Computed values

DFT (r2SCAN) gives the random-alloy phase of MgSiₓGe₁₋ₓP₂ (x = 0.25) (I4̄2d) a formation energy per atom of -0.4 eV per atom.
r2SCAN+U predicts that the random-alloy phase of ZnₓMn₁₋ₓV₂O₄ (x = 0.5) (I4₁/a) has a formation energy per atom of -2.4 eV per atom.
DFT (r2SCAN) predicts that the random-alloy phase of Cu₂Cd₀.₂₅Zn₀.₇₅GeS₄ (Pmn2₁) has a formation energy per atom of -0.5 eV per atom.
DFT (r2SCAN) predicts that Ta2V2C3 (C2/m) has a formation energy per atom of -0.7 eV per atom.
r2SCAN+rVV10 gives the random-alloy phase of Sc₂Te₁.₁₂₅Se₁.₈₇₅ (Fddd) a formation energy per atom of -1.8 eV per atom.
DFT (r2SCAN) gives ZrTa₂C₃ (Immm) a formation energy per atom of -0.8 eV per atom.
DFT (r2SCAN) predicts that La₅Ti₅O₁₇ (Pnnm) has a formation energy per atom of -3.6 eV per atom.
DFT (r2SCAN) predicts that a random alloy of Ir0.746Cu0.254 (Fm-3m) has a formation energy per atom of 0.1 eV per atom.